First-principles data

[DFT (r2SCAN)] Ni₄Pd₃Pt₂ (space group C2/m): states at the Fermi level per eV per atom of its element (Ni 3d) = 1.06, states at the Fermi level per eV per atom of its element (Pd 4d) = 0.50, states at the Fermi level per eV per atom of its element (Pt 5d) = 0.46
[DFT (r2SCAN)] Sr₂Ag₃Ga₅ (space group P4̄m2): states at the Fermi level per eV per atom of its element (Sr 4d) = 0.35, states at the Fermi level per eV per atom of its element (Ag 4d) = 0.057, states at the Fermi level per eV per atom of its element (Ga 4s) = 0.052, states at the Fermi level per eV per atom of its element (Ga 4p) = 0.36